First-principles data

reaction Mo(N(CH3)2)2* → Mo(CH3NCH2)(N(CH3)2)* + H* on Mo(321) by rev-vdW-DF2 → C-H bond length in the transition state (breaking bond) 1.53 Å, ν_imag of the transition state (magnitude, slab frozen) 1000 cm-1, net atomic Bader charges summed over the adsorbate in the transition state -0.68 e, zero-point energy correction to the forward activation energy -0.12 eV
reaction Ru(cymene)(chd)* + O* → Ru(cyclo[C(C(CH3)2)CHCHC(CH3)CHCH])(chd)* + OH* on Ru(10-11), chd: 1,3-cyclohexadiene, cymene: p-cymene by rev-vdW-DF2 → C-H bond length in the transition state (breaking bond) 1.43 Å, H–O distance in the transition state, forming bond 1.29 Å, ν_imag of the transition state (magnitude, slab frozen) 1487 cm-1, net atomic Bader charges summed over the adsorbate in the transition state -0.86 e, zero-point energy correction to the forward activation energy -0.10 eV
elementary step CH3NCH* + * → CH2NCH* + H* on Ir(111) by rev-vdW-DF2 → C-H bond length in the transition state (breaking bond) 1.57 Å, ν_imag of the transition state (magnitude, slab frozen) 824 cm-1, net atomic Bader charges summed over the adsorbate in the transition state -0.26 e, zero-point energy correction to the forward activation energy -0.18 eV
reaction Rh(acac)(CO)2* → Rh(CH3C(O)CHC(CH2)O)(CO)2* + H* on Rh(111), acac: acetylacetonate by rev-vdW-DF2 → C-H bond length in the transition state (breaking bond) 1.41 Å, ν_imag of the transition state (magnitude, slab frozen) 709 cm-1, net atomic Bader charges summed over the adsorbate in the transition state -0.38 e, zero-point energy correction to the forward activation energy -0.14 eV
reaction Ru(Me-amd)* → Ru(CH3NC(CH3)NCH2)* + H* on Ru/Si-terminated CsCl-type RuSi(110), Me-amd: N,N'-dimethylacetamidinate by rev-vdW-DF2 → C-H bond length in the transition state (breaking bond) 1.83 Å, ν_imag of the transition state (magnitude, slab frozen) 552 cm-1, net atomic Bader charges summed over the adsorbate in the transition state -0.41 e, zero-point energy correction to the forward activation energy -0.15 eV
the reaction CH3CH2CHC* → CH3CHCHC* + H* on Si-terminated C54-TiSi2(111) by rev-vdW-DF2 → C-H bond length in the transition state (breaking bond) 1.88 Å, ν_imag of the transition state (magnitude, slab frozen) 62 cm-1, net atomic Bader charges summed over the adsorbate in the transition state -2.12 e, zero-point energy correction to the forward activation energy -0.13 eV
the reaction CH2NH* → CHNH* + H* on Si-terminated NiSi2(111) by rev-vdW-DF2 → C-H bond length in the transition state (breaking bond) 1.74 Å, ν_imag of the transition state (magnitude, slab frozen) 747 cm-1, net atomic Bader charges summed over the adsorbate in the transition state -1.45 e, zero-point energy correction to the forward activation energy -0.14 eV
reaction Ir(EtCp)(cod)* → Ir(cyclo[CH2CH2CHCHCH2CHCHCH])(EtCp)* + H* on Al/Ir-terminated IrAl(110) precovered with 4.5 Al per nm², 1.79 nm² cell, cod: 1,5-cyclooctadiene by rev-vdW-DF2 → C-H bond length in the transition state (breaking bond) 1.45 Å, ν_imag of the transition state (magnitude, slab frozen) 1006 cm-1, net atomic Bader charges summed over the adsorbate in the transition state -2.29 e, zero-point energy correction to the forward activation energy -0.19 eV